First-principles data

With HSE06 ΔSCF on r2SCAN+rVV10 geometries, we obtain for an N atom (in C4H12NO3Si; bonded to 2 C and Si; accepting an H bond from O) of the adsorbed product of the step O-SiMe2(NMe2)* + O3 → O-SiMe2(NMeCH2-OOOH)* (earlier: SiMe2(NMe2)2 binds at O-H and loses NMe2 as HNMe2) on α-cristobalite SiO2(101) with 4.9 single silanols per nm² (coverage 0.61 per nm²) (remark: its lab check passed, but had no case like this; the product may have lower forms) a N 1s core-level binding energy (CLBE, from the surface's pre-adsorption vacuum level, aligned to one measured peak) of 404.82 eV.

With r2SCAN+rVV10//rev-vdW-DF2, we obtain for the reaction CH3C(O)2CHC(CH3)O* → acac* + O* on Ir(211) (acac: acetylacetonate) (remark: not checked against measurements) a reaction energy for separately adsorbed reactants and products of -1.24 eV.